Within DFT-LDA, a (11-20) surface slab of PbTl (~10 Å thick ({110} of the parent cubic lattice), outermost Pb replaced by In) is found to have a mean distance to the closest neighbouring atom of 3.221 Å, an out-of-plane distance between the outermost atoms of 8.211 Å and a first-neighbor distance from a substitutional site to the film's host atoms of 3.145 Å.
Within PBE+D3(BJ), a 2D slab of GaIn3Se4 (P21/m, monoclinic) (layer number N = 1) is found to have a mean distance to the closest neighbouring atom of 2.589 Å, an out-of-plane distance between the outermost atoms of 5.376 Å, a lattice parameter along the a axis of 3.956 Å and a b lattice parameter of 6.868 Å.
The (110) surface of YInN2 (P4/mmm) (9.6 Å film) was studied in GGA-PBE, where its mean distance to the closest neighbouring atom equals 2.338 Å, its z_max − z_min of the slab's atomic positions equals 7.227 Å and its smallest interatomic separation equals 2.303 Å.
Within r²SCAN, the (11-20) surface of CuCrS2 (R3m) (3.5 Å film) is found to have a mean distance to the closest neighbouring atom of 2.223 Å, a z_max − z_min of the slab's atomic positions of 2.028 Å and a smallest interatomic separation of 2.195 Å.
Within GGA-PBEsol, the (001) face of cotunnite-type calcium fluoride (3.5 Å thick film) is found to have a mean distance to the closest neighbouring atom of 2.219 Å, a z_max − z_min of the slab's atomic positions of 1.964 Å and a smallest interatomic separation of 2.219 Å.
Within GGA-PBEsol, the (100) surface of Sn2SSe (Pmn21) (8.2 Å film) is found to have a mean distance to the closest neighbouring atom of 2.624 Å, a z_max − z_min of the slab's atomic positions of 6.376 Å and a smallest interatomic separation of 2.499 Å.
A (0001) surface slab of antimony (thickness ≈ 11 Å, Sn substituted for the outermost Sb) was studied in GGA-PBEsol, where its mean distance to the closest neighbouring atom equals 2.912 Å, its out-of-plane distance between the outermost atoms equals 8.943 Å and its first-neighbor distance from a substitutional site to the film's host atoms equals 2.897 Å.
A 2D slab of Hf4S3Te4Se was studied in GGA-PBE, where its mean distance to the closest neighbouring atom equals 2.662 Å, its out-of-plane distance between the outermost atoms equals 3.937 Å, its lattice parameter along the a axis equals 3.806 Å, its b lattice parameter equals 13.20 Å, its average distance between Se and its 3 nearest neighbours equals 2.675 Å and its average distance between Te and its 3 nearest neighbours equals 2.904 Å.
Within GGA-PBEsol, the (111) surface of Ag3Zn (Pm-3m) (4.6 Å film) is found to have a mean distance to the closest neighbouring atom of 2.779 Å, a z_max − z_min of the slab's atomic positions of 2.358 Å and a smallest interatomic separation of 2.779 Å.
Within GGA-PBEsol, the (0001) surface of alpha-quartz SiO2 (P3121) (9.1 Å film) is found to have a mean distance to the closest neighbouring atom of 1.603 Å, a z_max − z_min of the slab's atomic positions of 8.180 Å and a smallest interatomic separation of 1.529 Å.
A (10-10) surface slab of zirconium nitride (thickness ≈ 8 Å, Ti substituted for the outermost Zr) was studied in GGA-PBEsol, where its mean distance to the closest neighbouring atom equals 2.181 Å, its out-of-plane distance between the outermost atoms equals 6.493 Å and its first-neighbor distance from a substitutional site to the film's host atoms equals 2.107 Å.
Within GGA-PBEsol, the (110) face of Rh2WTi (P4/mmm, tetragonal) (5.9 Å thick film) is found to have a mean distance to the closest neighbouring atom of 2.569 Å, a z_max − z_min of the slab's atomic positions of 4.495 Å and a smallest interatomic separation of 2.515 Å.
Within GGA-PBE, the (100) surface of HfNb3N4 (Imm2) (6.0 Å film) is found to have a mean distance to the closest neighbouring atom of 2.085 Å, a z_max − z_min of the slab's atomic positions of 4.592 Å and a smallest interatomic separation of 2.000 Å.
The (001) face of silver (8.1 Å thick film) was studied in GGA-PBEsol, where its mean distance to the closest neighbouring atom equals 2.841 Å, its z_max − z_min of the slab's atomic positions equals 6.015 Å and its smallest interatomic separation equals 2.841 Å.
A 2D slab of CdI2-type magnesium iodide (4 layers thick) was studied in r2SCAN+D3(BJ), where its mean distance to the closest neighbouring atom equals 2.916 Å, its out-of-plane distance between the outermost atoms equals 23.97 Å and its average spacing between neighboring layers equals 6.877 Å.
Within DFT-LDA, the (111) face of CaF2-type cobalt disilicide (12.2 Å thick film) is found to have a mean distance to the closest neighbouring atom of 2.269 Å, a z_max − z_min of the slab's atomic positions of 10.43 Å and a smallest interatomic separation of 2.258 Å.
Within GGA-PBE, the (010) face of Pt2GeSi (P21/m, monoclinic) (3.7 Å thick film) is found to have a mean distance to the closest neighbouring atom of 2.462 Å, a z_max − z_min of the slab's atomic positions of 3.011 Å and a smallest interatomic separation of 2.427 Å.
Within rev-vdW-DF2, a 2D slab of SnSb2Te4 (R-3m, rhombohedral) (2 layers thick) is found to have a mean distance to the closest neighbouring atom of 3.075 Å, an out-of-plane distance between the outermost atoms of 25.03 Å and an average spacing between neighboring layers of 13.91 Å.
A (100) surface slab of vanadium dioxide (thickness ≈ 9 Å, S substituted for the outermost O) was studied in GGA-PBE, where its mean distance to the closest neighbouring atom equals 1.916 Å, its out-of-plane distance between the outermost atoms equals 9.929 Å and its first-neighbor distance from a substitutional site to the film's host atoms equals 2.263 Å.
Within GGA-PBE, the (101) face of Fe2KAs2 (I4/mmm, tetragonal) (7.2 Å thick film) is found to have a mean distance to the closest neighbouring atom of 2.520 Å, a z_max − z_min of the slab's atomic positions of 6.276 Å and a smallest interatomic separation of 2.293 Å.
The (100) face of Ni3Fe2 (C2/m, monoclinic) (7.1 Å thick film) was studied in DFT-LDA, where its mean distance to the closest neighbouring atom equals 2.366 Å, its z_max − z_min of the slab's atomic positions equals 6.105 Å and its smallest interatomic separation equals 2.344 Å.
A sheet of InSbSeTe2 (R3m) (1 layer) was studied in PBE+D3(BJ), where its mean distance to the closest neighbouring atom equals 2.897 Å, its out-of-plane distance between the outermost atoms equals 6.959 Å and its lattice parameter along the a axis equals 4.188 Å.
Within GGA-PBE, the (100) face of costibite cobalt antimony sulfide (9.1 Å thick film) is found to have a mean distance to the closest neighbouring atom of 2.266 Å, a z_max − z_min of the slab's atomic positions of 7.354 Å and a smallest interatomic separation of 2.100 Å.
The (100) surface of Cu3Se2 (P-421m) (9.4 Å film) was studied in GGA-PBEsol, where its mean distance to the closest neighbouring atom equals 2.343 Å, its z_max − z_min of the slab's atomic positions equals 9.147 Å and its smallest interatomic separation equals 2.302 Å.
Within GGA-PBEsol, the (001) face of nickel monoboride (Cmcm, orthorhombic) (7.4 Å thick film) is found to have a mean distance to the closest neighbouring atom of 1.925 Å, a z_max − z_min of the slab's atomic positions of 5.840 Å and a smallest interatomic separation of 1.784 Å.
Within PBE+D3(BJ), a 2D slab of InSbTe3 (R3m, rhombohedral) (2 layers thick) is found to have a mean distance to the closest neighbouring atom of 2.980 Å, an out-of-plane distance between the outermost atoms of 16.92 Å and an average spacing between neighboring layers of 9.817 Å.
Within GGA-PBE, the (001) face of rutile hafnium oxide (6.4 Å thick film) is found to have a mean distance to the closest neighbouring atom of 1.950 Å, a z_max − z_min of the slab's atomic positions of 4.975 Å and a smallest interatomic separation of 1.927 Å.
Within GGA-PBEsol, the (100) surface of InGa2PSb2 (I-4m2) (4.3 Å film) is found to have a mean distance to the closest neighbouring atom of 2.493 Å, a z_max − z_min of the slab's atomic positions of 4.298 Å and a smallest interatomic separation of 2.275 Å.
The (11-20) face of In3AgNi (P3m1, trigonal) (4.6 Å thick film) was studied in GGA-PBE, where its mean distance to the closest neighbouring atom equals 2.716 Å, its z_max − z_min of the slab's atomic positions equals 2.762 Å and its smallest interatomic separation equals 2.671 Å.
Within GGA-PBE, the (111) surface of Cu2O (Pn-3m) (5.0 Å film) is found to have a mean distance to the closest neighbouring atom of 1.849 Å, a z_max − z_min of the slab's atomic positions of 4.011 Å and a smallest interatomic separation of 1.826 Å.
Within r2SCAN+D3(BJ), a 2D slab of δ-gallium selenide (P63mc, hexagonal) (3 layers thick) is found to have a mean distance to the closest neighbouring atom of 2.444 Å, an out-of-plane distance between the outermost atoms of 20.88 Å and an average spacing between neighboring layers of 8.066 Å.
The (110) face of SnNiCuAg (F-43m, cubic) (8.9 Å thick film) was studied in GGA-PBE, where its mean distance to the closest neighbouring atom equals 2.633 Å, its z_max − z_min of the slab's atomic positions equals 7.467 Å and its smallest interatomic separation equals 2.581 Å.